Simulation summary

r2SCAN on r2SCAN+rVV10 geometries run on pristine β-Si3N4(0001), surface Si atom (bonded to 3 N, and to N of the adsorbate; 0.2 Å below the adsorbate-free surface's top heavy atom; one of 2 alike) beside reacted HfCp(NMe2)3 (split into C11H22HfN3 (on N and Si) and H (on N)), coverage 0.67 per nm² (remark: the surface is metastable, as it has a lower form; other products may be lower) finished: Bader charge of Si (ground state) = 3.04 e, Bader charge of Si (with the core hole, counting its charge) = 2.92 e, range of the initial-state Si 2p3/2 shifts over the like atoms (highest less lowest) = 0.09 eV
r²SCAN run on β-Ga2O3 (C2/m), Ti on Ga's site next to a vacancy of O, on the Ga site with 6 O neighbours at a mean 2.00 Å and the O site with 4 Ga neighbours at a mean 2.01 Å, net spin 1 μB at charge +2 and 0 μB at charge +1, in a metastable form at charge +1 (remark: one charge is never the lowest (negative U); it has rearranged away from the named sites; the pair isn't bound at some charges; from an extrapolated curve; such values missed their lab check) finished: relaxation energy (charge +1, from the geometry of charge +2) = 2.65 eV
RPBE//rev-vdW-DF2 run on AlH(CH3) adsorbed on Al-terminated Al3Ti(110) precovered with 17.1 Al per nm², 1.4 nm² cell (remark: the same calculation in rev-vdW-DF2 missed its lab check on clean surfaces) finished: formation energy (against Al(s) and CH4(g)) = 0.58 eV, change in adsorption energy from the clean surface (positive if weaker) = 0.43 eV
LAK on r2SCAN geometries run on InGaZnO4 (R3m) with [Sr_Zn] = 7.7×10²⁰ cm⁻³ (6.25% of all Zn sites), crystal with Ga and Zn in separate layers, periodic array of neutral dopants, at the undoped r2SCAN lattice, site symmetry m, no spin-orbit coupling (remark: not checked against measurements) finished: number of free carriers per dopant in the host's bands = 0.00
LAK on r2SCAN geometries run on amorphous 3:2:1 indium-gallium-zinc oxide, O atom (bonded to 3 In and 1 Ga; 2.64 Å from the defect) at interstitial H (charge +1; as a hydroxyl; nearest metals Ga at 2.5 Å, In at 2.6 Å, Ga at 2.6 Å, In at 2.7 Å and In at 2.8 Å) (remark: such values missed their lab check; a learned potential made the glass) finished: quadrupole coupling C_Q of ¹⁷O = 2.52 MHz
rev-vdW-DF2 run on subsurface O_i in Mo3Si(110) (Si termination), the most weakly bound atom of an adsorbed layer of 10.3 O atoms/nm² (7 per cell), with the others left on the surface, most stable site up to 2.15 Å deep (remark: metastable, as a structure with another adatom moved lies over 1 eV lower) finished: height of O above the clean surface's top atoms = -0.72 Å, distance from O to the nearest Mo = 1.94 Å, distance from O to the nearest other O of the layer = 2.65 Å, Bader charge of O = -1.13 e
r2SCAN+rVV10 run on clean Pt(111) surface, surface Pt atom (bonded to H and 9 Pt, and to Si of the adsorbate; 0.2 Å above the adsorbate-free surface's top heavy atom; one of 2 alike) beside reacted SiH2Cl2 (split into Cl2Si (on Pt) and 2 × H (on Pt)), coverage 0.94 per nm² (remark: other products may be lower) finished: bond length Pt-H = 1.86 Å, shortest bond length Pt-Pt = 2.79 Å, longest bond length Pt-Pt = 2.91 Å, bond length Pt-Si (to the adsorbate) = 2.28 Å
GGA-PBEsol run on hydroxylated m-HfO2(-111) (2.3 terminal OH and 2.3 μ-OH per nm²), band of the bend of OH bonded to two Hf (the higher in wavenumber of 2 such; one mode per cell) at the reacting site before the step O-H* + GaEt3 → O-GaEt2* + C2H6, 1.3 nm² cell (remark: not checked against measurements) finished: infrared intensity (per cell, field normal to the surface) = 0.0 km/mol
LC-ωPBE-D3(BJ)/SMD//B3LYP-D4 run on the aqueous cleavage of the Si-O bond of Si(OSiH3)(OH)F-OSiH3 (a cluster model of SiO2) by HF2⁻ with NH4⁺, 3 further explicit waters, etchant at 1 mol/L, its parts already together, associative path (remark: this method missed its lab check) finished: Gibbs energy of the reactant complex relative to the separated reactants (25 °C) = 24.7 kJ/mol, Gibbs energy of the first intermediate relative to the separated reactants (adduct, 25 °C) = 21.7 kJ/mol, Gibbs energy of the second intermediate relative to the separated reactants (adduct, 25 °C) = 33.2 kJ/mol, Gibbs energy of the third transition state relative to the separated reactants (Si-O breaks, 25 °C) = 46.0 kJ/mol, Gibbs energy of the product complex relative to the separated reactants (25 °C) = 7.6 kJ/mol
PBEsol ΔSCF on HSE06 geometries run on HfO2/SiO2 on a (001)-oriented silicon substrate, mean line of the regular Hf atoms inside the amorphous HfO2 in a stack (remark: one small model of the interface) finished: difference of the Hf 4f binding energy from that of gaseous HfF4 (the solid's counted from the valence band maximum of Si, and the gas's from the vacuum level) = -7.92 eV
r2SCAN+rVV10 run on bare AlN (10-10) substrate, F atom (bonded to Al of the surface; the higher in binding energy of 2 such) of reacted hexafluorobutadiene (split into 3 × F (on Al) and C4F3 (on Al and N)), coverage 1.08 per nm² (remark: other products may be lower) finished: bond length F-Al (to the surface) = 1.66 Å, height above the adsorbate-free surface's top heavy atom = 1.7 Å
r2SCAN+rVV10 run on amorphous-phase HfOF2, reaction Hf(C2H5)2* + F* + C2H6(g) → Hf(C2H5)3* + HF(g) at a top Hf atom (originally bonded to 6 F), 1.39 nm² cell (remark: not checked against measurements; one site of one small amorphous model) finished: reaction energy of the ligand's uptake = 2.92 eV
B2GP-PLYP-D3(BJ)//ωB97X-D3(BJ) run on gas-phase dissociation Cr(CO)4(PMe3) → Cr(CO)4 + PMe3 (remark: not checked against measurements) finished: bond dissociation energy at 0 K = 2.31 eV
RPBE//r2SCAN+rVV10 run on H-terminated Si0.5Ge0.5(100)-(2×1) with one H per dimer atom, etch step (*Ge)(*Si)(*SiH)GeH + H2O2(g) → (*Si)(*SiH)GeH(OH) + *Ge(OH) (H2O2 breaking the Ge-Ge back bond), at the Ge that starts bonded to H at 1.54, Si at 2.40, Si at 2.46 and Ge at 2.44 Å, whose 2.44 Å bond breaks, 1.22 nm² cell (remark: not checked against measurements; one random arrangement of the alloy) finished: adsorption energy before reaction (negative if bound) = 0.11 eV, reaction energy (from the separated reactants to the product) = -2.03 eV
r2SCAN ΔSCF on r2SCAN+rVV10 geometries run on bare Ta(110), C atom (in CH3; bonded to 3 H, and to 3 Ta of the surface) of the adsorbed product of the step GaMe3 → GaMe2* + Me*, coverage 0.81 per nm² (remark: its lab check passed, but had no case like this; the product may have lower forms) finished: core-level C 1s binding energy (from the Fermi level, calibrated to one measured line) = 284.22 eV
r2SCAN on r2SCAN+rVV10 geometries run on (0001)-oriented α-Al2O3 with its surface hydroxylated to 15.3 bridging OH per nm², surface O atom (bonded to H and 2 Al, and to Ga of the adsorbate; 0.1 Å above the adsorbate-free surface's top heavy atom) beside the adsorbed product of the step O-H* + O-GaMe2* → (O)2GaMe* + CH4 (earlier: GaMe3 binds at O-H and loses Me as CH4), coverage 0.73 per nm² (remark: the product may have lower forms) finished: Bader charge of O (ground state) = -1.43 e, Bader charge of O (with the core hole, counting its charge) = -0.89 e